According to r²SCAN+SOC, the Ta_Sc defect (8-fold site) in scandium silicide (Sc5Si3) (space group P63/mcm) (1-in-30 replacement) has a mean density of states in a window of roughly ±0.4 eV centred on EF of 0.619 states/eV per atom.
At the LDA level, ZrNbSi2As2 (space group P4mm) shows a mean density of states in a window of roughly ±0.4 eV centred on EF of 0.285 states/eV per atom.
According to PBEsol, the neutral N_i defect in Ti4SiN2 (space group Cmcm) (42 atoms per supercell) has a mean density of states in a window of roughly ±0.4 eV centred on EF of 0.489 states/eV per atom.
According to HSE12, the Co_Pd defect (14-fold site) in palladium boride (Pd3B) (space group Pnma) (1-in-24 replacement) has a mean density of states in a window of roughly ±0.4 eV centred on EF of 0.259 states/eV per atom, a spin polarisation of the electronic states near the Fermi level of -1.55 %, a net spin magnetic moment per cell of 2.065 Bohr magnetons and a largest on-site spin moment of 2.095 Bohr magnetons.